| Formula | Symmetry | Case | Theory | Remark | Result |
|---|---|---|---|---|---|
| clean beta-phase Ga2O3(010) substrate after SiF4 adsorption | - | coverage 0.73 per nm², intact | rev-vdW-DF2//r2SCAN+rVV10 | not checked against measurements; the surface is metastable, as it has a lower form; at best metastable, as a reacted form is lower in r2SCAN+rVV10 | Ead (negative values indicate attraction to the surface) -1.68 eV |
| pristine MgO(100) | - | C atom (bonded to 3 H and C; one of 2 alike) of intact adsorbed iPrOH, coverage 0.71 per nm² | HSE06 ΔSCF on r2SCAN+rVV10 geometries | - | C 1s BE (vs. E_vac of the adsorbate-free surface, one-point calibration to experiment) 289.83 eV |
| rutile tin(IV) oxide | - | Zn_Sn, net spin 1 μB at charge -1 and 0 μB at charge -2 | HISS + one-dimensional multiphonon theory with HSE06 coupling | from an extrapolated curve; near or past the s-wave limit, so it only shows fast capture; such values missed their lab check badly, and real capture can be far faster | direct nonradiative multiphonon hole capture cross section at T = 300 K, initial charge state -2 5.7e-13 cm² |
| SiO2 on fully strained Si0.75Ge0.25(110) (a∥ = a_Si) | - | Si dangling bond (backed by three Si, a centre of the Pb family) near the interface, 0.9 Å into the Si0.75Ge0.25 from interface 1, total charge 0, reaction: Si-H + H2O → Si-OH + H2 | r²SCAN | one path at one site in one model; only H's modes are counted; not checked against measurements | ZPE(TS) − ZPE(initial state), H isotope -0.147 eV; ZPE(TS) − ZPE(initial state), D isotope -0.104 eV; zero-point correction to the reverse barrier with hydrogen 0.020 eV; ΔZPE‡_rev (D) 0.014 eV; zero-point vibrational energy (ZPVE) correction to the energy of reaction, with H -0.167 eV; zero-point vibrational energy (ZPVE) correction to the energy of reaction, deuterium case -0.118 eV |
| CuCl(110) surface | - | reaction Cu* + Cl* + CH3SH(g) → Cu vacancy + Cu(SCH3)(g) + HCl(g) at a top Cu atom (originally bonded to 3 Cl), 1.60 nm² cell | RPBE//r2SCAN+rVV10 | r2SCAN+rVV10 missed its lab check on which materials etch; the whole slab distorted, so it may not be the real surface | energy change of the overall reaction per etched atom 1.87 eV |
| ordered Hf0.5Zr0.5O2 | #7 | nearest-neighbor Ta_Hf–H_i pair, polar orthorhombic phase, Hf and Zr in alternate (001) planes, charge 0, atom: O with 1 Ta at 2.06 Å, 1 Hf at 2.08 Å and 1 Zr at 2.14 Å, 2.1 Å from the defect | PBEsol ΔSCF on r2SCAN geometries | such values missed their lab check | O 1s BE shift referenced to the same crystallographic site in the pristine host 0.40 eV; O 1s core-level shift with respect to the site-averaged pristine bulk value 0.17 eV |
| low-cristobalite SiO2(101) (single-silanol coverage: 4.9 nm⁻²) | - | band of the O-H stretch of hydrogen-bonded OH bonded to Si (the higher in wavenumber of 2 such; one mode per cell) at the reacting site after the step Ru(chd)(CO)3 → Ru(chd)(CO)2* + CO (chd = 1,3-cyclohexadiene), 1.6 nm² cell | r2SCAN+rVV10 | the product may have lower forms | mean length of the bonds involved in the stretch 0.965 Å; longitudinal interatomic force constant (Cartesian IFC) of the bond 48.0 eV/Å²; H···O hydrogen-bond length 2.11 Å |
| layered hexagonal AlN held planar, containing substitutional oxygen on 6.25% of anion sites compensated by vacancies on 2.08% of cation sites | - | clamped to the wurtzite phase's (0001) plane at 0% biaxial strain, Al47N45O3 cell | HSE06 on r2SCAN+rVV10 geometries | not checked against measurements | energy relative to the wz film 402.0 meV per formula unit |
| interstitial Ca atom in phosphosilicate glass with P/Si ratio 1/8 | - | charge +2, Fermi level at mid-gap, mean over cells' lowest sites | r²SCAN | not checked against measurements; the glass is a bond-switching model | solution energy referenced to bulk Ca -2.44 eV; solution energy relative to an isolated Ca atom -4.54 eV |
| amorphous InGaZnO4 with 6.9 OH per nm² | - | band of the Si-H stretch of SiH2 bonded to two O (the higher in wavenumber of 2 such; one mode per cell) at the reacting site after the step O-H* + O-SiH2(NEt2)* → (O)2SiH2* + HNEt2 (earlier: SiH2(NEt2)2 binds at O-H and loses NEt2 as HNEt2), 1.2 nm² cell | PBEsol | not checked against measurements; one small patch, and a learned potential made the glass; the product may have lower forms | IR intensity per cell with the field normal to the surface 91 km/mol |
| an adatom of Ni on the Se face on free-standing monolayer MoSSe (Janus 2H) | - | - | rev-vdW-DF2 | not checked against measurements | formation enthalpy of the neutral defect with respect to fcc Ni 1.96 eV |
| indium gallium oxide (amorphous, 1 In per 5 Ga) | - | In atom (bonded to 6 O; 4.00 Å from the defect) at an O vacancy holding one H (charge +1; as H on metal; the missing O was bonded to 1 In and 2 Ga; nearest metals Ga at 2.0 Å, In at 2.1 Å, Ga at 3.0 Å, Ga at 3.1 Å and Ga at 3.6 Å) | r²SCAN | not checked against measurements; a learned potential made the glass; without the cell's charged background, about 0.2 eV higher per unit of positive charge; with the core hole its sign may differ | initial-state In 1s core-level binding energy shift relative to the In average in the defect-free film 0.18 eV; In 1s BE shift (initial state only, same atom, defective minus pristine) -0.08 eV |